Simulation summary

r2SCAN with HSE06 band edges predicts that a dysprosium atom occupying a lithium lattice site in HfLiRbS3 (Cmcm) (at the allowed chemical potentials that minimize its formation energy) has an E_form at the VBM (q = +2) of -1.55 eV.

r2SCAN+rVV10 with HSE06 band edges gives a nitrogen atom occupying a selenium lattice site in AgYBaSe3 (Cmcm) (growth environment most conducive to this defect, lattice site 4c (0, 0.08, 0.25)) a formation energy (EF = Eg/2) of 2.86 eV.